{"formula": "organosilicate glass (SiCOH) with two methyl groups to three Si (modelled as Si27C18O45H54)", "case": "reaction Si-O + CH3OH → Si-OCH3 + H-O of one molecule with one Si-O bond, at one 1.62 Å bond picked as typical, with the attacked Si bonded to 4 O, and the leaving O to 2 Si at an angle of 145° to the bond", "xc": "PBE0-D3(BJ) on r2SCAN+rVV10 geometries", "remark": "the same calculation in r2SCAN+rVV10 missed its lab check on reaction energies; the glass is a bond-switching model", "energy change on reaction, starting from the free gas and the gas-free glass (negative when favoured) [eV]": 0.11}
{"formula": "H interstitial in amorphous In-Ga-Zn-O (In:Ga:Zn = 1:1:4)", "case": "mean value over the sites", "xc": "HISS + transition-state theory with r2SCAN prefactors", "remark": "a learned potential made the glass; not checked against measurements; in r2SCAN it would probably ionise first at some sites", "log10 of the jump rate in Hz at 100 °C, lowest-barrier H hop between metal neighbours, charge state -1": 2.6, "log10 of the jump rate in Hz at 250 °C, lowest-barrier H hop between metal neighbours, charge state -1": 5.6, "log10 of the jump rate in Hz at 400 °C, lowest-barrier H hop between metal neighbours, charge state -1": 7.2}
{"formula": "am-InGaZnO4", "case": "Ga atom (bonded to 4 O at 1.84 to 1.88 Å), quenched structure 2, no defects", "xc": "LAK on r2SCAN geometries", "remark": "such values missed their lab check; a learned potential made the glass", "C_Q(⁷¹Ga) [MHz]": -15.1}
{"formula": "Si(001)-2×1 with adsorbed H on all spectator sites", "case": "band of the bend of SiH bonded to B and two Si (mixed with the rock of BH2 bonded to Ge and Si; one mode per cell) at the reacting site after the step BH3(g) → BH2* + H* (at the two atoms of one dimer (bare Si and bare Ge)), lateral cell size 2.4 nm²", "xc": "r2SCAN+rVV10", "remark": "not checked against measurements; this method's intensities are noisy on Si and Ge, and weak ones by twofold or more; the product may have lower forms", "infrared intensity per cell for polarization perpendicular to the surface [km/mol]": 0.0}
{"formula": "clean m-HfO2(-111) surface with an adsorbed Ni_6 cluster", "case": "unreacted on the surface", "xc": "r2SCAN+rVV10", "remark": "this method missed its lab check; the flat form isn't level", "energy of the heaped or upright form less the flat-lying form [eV]": -0.18}
{"formula": "zinc-blende SiGe", "case": "vacancy–fluorine complex (Vac_{Ge}–F_{i}), an ordered alloy, charge -1, spin 1, about Cs symmetry, nucleus: F with 1 Si at 1.63 Å, part of the defect, 2.84 Å from the atom with the most spin", "xc": "HSE06", "atomic spin population (Voronoi partitioning) [electrons]": 0.053, "p contribution to the site's PAW-sphere spin magnetisation [electrons]": 0.015}
{"formula": "H2O adsorbed on GaN(0001), with OH on three in four of the top Ga atoms and H2O on the rest", "case": "molecular adsorption, coverage 0.95 nm⁻²", "xc": "ωB97M-V//r2SCAN+rVV10", "remark": "not checked against measurements; the slab has an unscreened polarization field; the surface is metastable, as it has a lower form; a bond of the surface opens", "energy of adsorption, negative when adsorption is favorable [eV]": -0.63}
{"formula": "transition state for the protolysis reaction NbF5 + HN(CH3)2 → Nb(N(CH3)2)F4 + HF in the gas phase", "case": "via the spin-singlet route", "xc": "ωB97X-D3(BJ)", "d(H–F) of the forming bond [Å]": 0.94, "forming-bond H-F Mayer BO": 0.90}
{"formula": "titanium monosilicide", "sg": "Pnma", "case": "carbon trapped by the silicon vacancy, C with 7 Ti and 2 Si neighbors", "xc": "r²SCAN", "remark": "rough, from a coarse k-mesh", "V_rel [Å^3]": -10.4}
{"formula": "Si-rich a-SiN:H with 13 at.% H (Si52N56H16 model)", "case": "reaction Si-N + H2 → Si-H + H-N of one molecule with one Si-N bond, one site selected for a low TS, d(Si–N) = 1.79 Å, neighbors: 2 N + 2 Si (attacked Si), 3 Si (leaving N), ∠Si–N–Si = 112°, 115° from this bond", "xc": "rev-vdW-DF2 on r2SCAN+rVV10 geometries", "remark": "barely checked against measurements; the glass is a bond-switching model; probably about 0.2 eV too low, to judge by coupled cluster on molecules; the attacked bond doesn't fully break", "transition-state energy relative to the gas-phase molecule and pristine glass [eV]": 1.35, "reaction barrier measured from the molecule's most stable state beside the bond [eV]": 1.07}
{"formula": "(0001) face of wurtzite-structure ZnO after hydroxylation, carrying 5.6 OH bridges per nm²", "case": "Si atom (in Cl3Si; bonded to 3 Cl, and to O of the surface) of reacted SiCl4 (split into Cl3Si (on O) and Cl (on Zn)), adsorbate coverage of 0.92 per nm²", "xc": "PBEsol ΔSCF on r2SCAN+rVV10 geometries", "remark": "not checked against measurements; the slab has an unscreened polarization field; other products may be lower", "Si 2p3/2 chemical shift referenced to the silicon atom bonded to 4 Cl in the free SiCl4 molecule [eV]": -3.73}
{"formula": "t-phase HfO2 (P42/nmc) doped with 3.12% La (cation-site basis) and 1.56% F (anion-site basis)", "case": "stress-free, Hf31LaO63F SQS supercell, one configuration", "xc": "HSE06", "remark": "not checked against measurements; the tetragonal cell is distorted, and is tetragonal only on average", "minimum pseudocubic lattice parameter [Å]": 5.091, "length of the middle pseudocubic axis [Å]": 5.108, "long-axis lattice parameter of the pseudocubic cell [Å]": 5.235}